Computed values

a-In-Zn-O (cation ratio In:Zn = 1:3), Zn atom (neighbours O at 1.89, 1.93, 1.95 and 1.95 Å; nearest metal Zn at 2.73 Å; 4.03 Å from the defect) at interstitial H (charge 0; as H on metal; nearest metals Zn at 1.7 Å, Zn at 2.0 Å, Zn at 2.2 Å, Zn at 2.7 Å and Zn at 2.8 Å) by r²SCAN (remark: a learned potential made the glass; the structure isn't a minimum in HSE06; the isotropic part lacks core polarization; this form is never the stable one in HSE06) => a_iso(⁶⁷Zn) 3.3 MHz, principal ⁶⁷Zn HFCC (smallest in magnitude) 1.2 MHz, principal ⁶⁷Zn HFCC (middle in magnitude) 2.3 MHz, principal ⁶⁷Zn hyperfine coupling constant of largest magnitude 6.4 MHz
amorphous 1:1:4 indium-gallium-zinc oxide, Zn atom (neighbours O at 1.97, 1.98, 1.99 and 2.01 Å; nearest metal Ga at 2.83 Å; 5.25 Å from the defect) at an O vacancy holding one H (charge 0; as H on metal; the missing O was bonded to 4 Zn; nearest metals Zn at 1.5 Å, Zn at 2.3 Å, Zn at 2.9 Å, Zn at 3.1 Å and Zn at 3.2 Å) by r²SCAN (remark: not checked against measurements; a learned potential made the glass; it may ionize in a larger cell; the isotropic part lacks core polarization; this form is never the stable one in HSE06) => a_iso(⁶⁷Zn) 29.2 MHz, principal ⁶⁷Zn HFCC (smallest in magnitude) 28.5 MHz, principal ⁶⁷Zn HFCC (middle in magnitude) 28.6 MHz, principal ⁶⁷Zn hyperfine coupling constant of largest magnitude 30.4 MHz
a-InGaZnO4 cooled at a rate of 3 × 10¹² K/s, Zn atom (neighbours O at 1.94, 2.04 and 2.06 Å; nearest metal Ga at 2.88 Å; 1.97 Å from the defect) at an O vacancy (charge +1; the missing O was bonded to 1 In, 1 Ga and 2 Zn; nearest metals Ga at 1.9 Å, Zn at 2.0 Å, Zn at 2.3 Å, In at 2.5 Å and Zn at 3.0 Å) by HSE06 on r2SCAN geometries (remark: not checked against measurements; a learned potential made the glass; the isotropic part lacks core polarization; this form is never the stable one in HSE06) => a_iso(⁶⁷Zn) 139 MHz, principal ⁶⁷Zn HFCC (smallest in magnitude) 131 MHz, principal ⁶⁷Zn HFCC (middle in magnitude) 133 MHz, principal ⁶⁷Zn hyperfine coupling constant of largest magnitude 152 MHz
amorphous 1:3:6 indium-gallium-zinc oxide, Zn atom (neighbours O at 1.91, 1.98, 2.00 and 2.09 Å; nearest metal Ga at 2.76 Å; 3.48 Å from the defect) at interstitial H (charge 0; as H on metal; nearest metals Zn at 1.8 Å, Zn at 1.8 Å, Ga at 2.4 Å, Ga at 2.7 Å and Zn at 3.0 Å) by r²SCAN (remark: a learned potential made the glass; the structure isn't a minimum in HSE06; the isotropic part lacks core polarization; this form is never the stable one in HSE06) => a_iso(⁶⁷Zn) -5.9 MHz, principal ⁶⁷Zn HFCC (smallest in magnitude) -5.1 MHz, principal ⁶⁷Zn HFCC (middle in magnitude) -6.0 MHz, principal ⁶⁷Zn hyperfine coupling constant of largest magnitude -6.8 MHz
a-Ga-Zn-O (cation ratio Ga:Zn = 1:5), Zn atom (neighbours O at 1.95, 1.95, 2.03 and 2.06 Å; nearest metal Ga at 2.72 Å; 4.51 Å from the defect) at interstitial H (charge 0; as H on metal; nearest metals Zn at 1.7 Å, Zn at 1.8 Å, Zn at 3.0 Å, Zn at 3.2 Å and Zn at 3.3 Å) by HSE06 on r2SCAN geometries (remark: a learned potential made the glass; the isotropic part lacks core polarization; this form is never the stable one in HSE06) => a_iso(⁶⁷Zn) -4.6 MHz, principal ⁶⁷Zn HFCC (smallest in magnitude) -4.0 MHz, principal ⁶⁷Zn HFCC (middle in magnitude) -4.8 MHz, principal ⁶⁷Zn hyperfine coupling constant of largest magnitude -4.9 MHz
amorphous Ga-Zn oxide (Ga:Zn = 1:2), Zn atom (neighbours O at 1.93, 1.97 and 2.02 Å; H at 2.25 Å; nearest metal Zn at 2.89 Å; 2.18 Å from the defect) at an O vacancy holding one H (charge 0; as H on metal; the missing O was bonded to 1 Ga and 3 Zn; nearest metals Ga at 1.8 Å, Zn at 2.1 Å, Zn at 2.2 Å, Zn at 3.0 Å and Ga at 3.3 Å) by LAK on r2SCAN geometries (remark: not checked against measurements; a learned potential made the glass; the isotropic part lacks core polarization; this form is never the stable one in HSE06) => a_iso(⁶⁷Zn) 66.6 MHz, principal ⁶⁷Zn HFCC (smallest in magnitude) 60.6 MHz, principal ⁶⁷Zn HFCC (middle in magnitude) 66.0 MHz, principal ⁶⁷Zn hyperfine coupling constant of largest magnitude 73.2 MHz
amorphous 1:3:2 indium-gallium-zinc oxide, Zn atom (neighbours O at 1.88, 2.02, 2.09 and 2.09 Å; H at 1.77 Å; nearest metal Ga at 2.88 Å; 1.77 Å from the defect) at interstitial H (charge 0; as H on metal; nearest metals Zn at 1.8 Å, Ga at 2.4 Å, Ga at 2.6 Å, Ga at 3.1 Å and Ga at 3.3 Å) by r²SCAN (remark: a learned potential made the glass; the isotropic part lacks core polarization; this form is never the stable one in HSE06) => a_iso(⁶⁷Zn) -53.7 MHz, principal ⁶⁷Zn HFCC (smallest in magnitude) -32.7 MHz, principal ⁶⁷Zn HFCC (middle in magnitude) -58.6 MHz, principal ⁶⁷Zn hyperfine coupling constant of largest magnitude -69.9 MHz
amorphous Ga-Zn oxide (Ga:Zn = 5:1), Zn atom (neighbours O at 1.97, 1.97, 2.01 and 2.13 Å; H at 1.83 Å; nearest metal Ga at 2.85 Å; 1.83 Å from the defect) at interstitial H (charge 0; as H on metal; nearest metals Zn at 1.8 Å, Zn at 2.3 Å, Ga at 2.5 Å, Ga at 2.9 Å and Ga at 3.1 Å) by LAK on r2SCAN geometries (remark: a learned potential made the glass; the isotropic part lacks core polarization; this form is never the stable one in HSE06) => a_iso(⁶⁷Zn) -37.6 MHz, principal ⁶⁷Zn HFCC (smallest in magnitude) -22.3 MHz, principal ⁶⁷Zn HFCC (middle in magnitude) -41.4 MHz, principal ⁶⁷Zn hyperfine coupling constant of largest magnitude -49.0 MHz
amorphous In-Ga-Zn oxide (In:Ga:Zn = 1:2:1), Zn atom (neighbours O at 1.89, 2.01, 2.02, 2.07 and 2.41 Å; nearest metal Zn at 2.72 Å; 4.25 Å from the defect) at an O vacancy (charge +1; the missing O was bonded to 2 Ga and 1 Zn; nearest metals Ga at 1.6 Å, Zn at 2.6 Å, Ga at 2.7 Å, Ga at 2.9 Å and Ga at 3.1 Å) by HSE06 on r2SCAN geometries (remark: not checked against measurements; a learned potential made the glass; the isotropic part lacks core polarization; this form is never the stable one in HSE06) => a_iso(⁶⁷Zn) 8.6 MHz, principal ⁶⁷Zn HFCC (smallest in magnitude) 8.0 MHz, principal ⁶⁷Zn HFCC (middle in magnitude) 8.4 MHz, principal ⁶⁷Zn hyperfine coupling constant of largest magnitude 9.2 MHz
a-Ga-Zn-O (cation ratio Ga:Zn = 2:1), Zn atom (neighbours O at 1.89, 1.92, 2.13 and 2.14 Å; H at 1.93 Å; nearest metal Ga at 2.88 Å; 1.93 Å from the defect) at interstitial H (charge 0; as H on metal; nearest metals Zn at 1.8 Å, Zn at 1.9 Å, Zn at 2.8 Å, Zn at 3.1 Å and Ga at 3.3 Å) by r²SCAN (remark: a learned potential made the glass; the isotropic part lacks core polarization; this form is never the stable one in HSE06) => a_iso(⁶⁷Zn) -40.5 MHz, principal ⁶⁷Zn HFCC (smallest in magnitude) -34.1 MHz, principal ⁶⁷Zn HFCC (middle in magnitude) -38.7 MHz, principal ⁶⁷Zn hyperfine coupling constant of largest magnitude -48.7 MHz
amorphous Ga-Zn oxide (Ga:Zn = 1:1), Zn atom (neighbours O at 1.88, 1.97 and 2.01 Å; nearest metal Zn at 2.81 Å; 1.7 Å from the defect) at an O vacancy (charge +1; the missing O was bonded to 1 Ga and 3 Zn; nearest metals Zn at 1.6 Å, Zn at 1.7 Å, Zn at 2.4 Å, Ga at 3.1 Å and Ga at 3.3 Å) by r²SCAN (remark: not checked against measurements; a learned potential made the glass; the isotropic part lacks core polarization; this form is never the stable one in HSE06) => a_iso(⁶⁷Zn) 276 MHz, principal ⁶⁷Zn HFCC (smallest in magnitude) 263 MHz, principal ⁶⁷Zn HFCC (middle in magnitude) 266 MHz, principal ⁶⁷Zn hyperfine coupling constant of largest magnitude 298 MHz
amorphous 2:1:3 indium-gallium-zinc oxide, Zn atom (neighbours O at 1.92, 1.95, 2.01 and 2.10 Å; H at 1.74 Å; nearest metal Zn at 2.64 Å; 1.74 Å from the defect) at interstitial H (charge 0; as H on metal; nearest metals Zn at 1.6 Å, Zn at 1.7 Å, Zn at 1.9 Å, Zn at 3.2 Å and Zn at 3.2 Å) by r²SCAN (remark: a learned potential made the glass; the structure isn't a minimum in HSE06; the isotropic part lacks core polarization; this form is never the stable one in HSE06) => a_iso(⁶⁷Zn) -44.0 MHz, principal ⁶⁷Zn HFCC (smallest in magnitude) -36.1 MHz, principal ⁶⁷Zn HFCC (middle in magnitude) -36.4 MHz, principal ⁶⁷Zn hyperfine coupling constant of largest magnitude -59.3 MHz
amorphous 1:1:2 indium-gallium-zinc oxide, Zn atom (neighbours O at 1.94, 1.97, 2.00, 2.23 and 2.45 Å; nearest metal Zn at 2.82 Å; 5.32 Å from the defect) at an O vacancy holding one H (charge 0; as H on metal; the missing O was bonded to 1 In, 1 Ga and 2 Zn; nearest metals Ga at 1.8 Å, Zn at 2.3 Å, In at 2.5 Å, Zn at 2.5 Å and Ga at 3.4 Å) by HSE06 on r2SCAN geometries (remark: not checked against measurements; a learned potential made the glass; the isotropic part lacks core polarization; this form is never the stable one in HSE06) => a_iso(⁶⁷Zn) 7.8 MHz, principal ⁶⁷Zn HFCC (smallest in magnitude) 6.9 MHz, principal ⁶⁷Zn HFCC (middle in magnitude) 7.3 MHz, principal ⁶⁷Zn hyperfine coupling constant of largest magnitude 9.3 MHz
amorphous 3:1:2 indium-gallium-zinc oxide, Zn atom (neighbours O at 1.91, 1.94, 2.00 and 2.04 Å; nearest metal In at 3.05 Å; 4.03 Å from the defect) at interstitial H (charge 0; as H on metal; nearest metals Zn at 1.9 Å, In at 2.1 Å, In at 2.4 Å, Zn at 2.8 Å and In at 3.3 Å) by HSE06 on r2SCAN geometries (remark: a learned potential made the glass; the structure isn't a minimum in HSE06; the isotropic part lacks core polarization; this form is never the stable one in HSE06) => a_iso(⁶⁷Zn) -3.7 MHz, principal ⁶⁷Zn HFCC (smallest in magnitude) -0.9 MHz, principal ⁶⁷Zn HFCC (middle in magnitude) -4.4 MHz, principal ⁶⁷Zn hyperfine coupling constant of largest magnitude -5.7 MHz
a-In-Zn-O (cation ratio In:Zn = 1:2), Zn atom (neighbours O at 1.91, 1.92 and 1.95 Å; nearest metal In at 2.84 Å; 1.73 Å from the defect) at an O vacancy (charge +1; the missing O was bonded to 2 In and 1 Zn; nearest metals Zn at 1.7 Å, In at 1.8 Å, In at 2.3 Å, In at 3.3 Å and Zn at 3.6 Å) by r²SCAN (remark: not checked against measurements; a learned potential made the glass; the isotropic part lacks core polarization; this form is never the stable one in HSE06) => a_iso(⁶⁷Zn) 120 MHz, principal ⁶⁷Zn HFCC (smallest in magnitude) 109 MHz, principal ⁶⁷Zn HFCC (middle in magnitude) 113 MHz, principal ⁶⁷Zn hyperfine coupling constant of largest magnitude 140 MHz
amorphous 2:2:1 indium-gallium-zinc oxide, Zn atom (neighbours O at 1.98, 2.00, 2.01 and 2.19 Å; H at 1.66 Å; nearest metal Ga at 3.02 Å; 1.66 Å from the defect) at interstitial H (charge 0; as H on metal; nearest metals Zn at 1.7 Å, Ga at 1.9 Å, In at 2.9 Å, Ga at 3.1 Å and In at 3.1 Å) by LAK on r2SCAN geometries (remark: a learned potential made the glass; the structure isn't a minimum in HSE06; the isotropic part lacks core polarization; this form is never the stable one in HSE06) => a_iso(⁶⁷Zn) -24.9 MHz, principal ⁶⁷Zn HFCC (smallest in magnitude) -0.1 MHz, principal ⁶⁷Zn HFCC (middle in magnitude) -35.8 MHz, principal ⁶⁷Zn hyperfine coupling constant of largest magnitude -38.7 MHz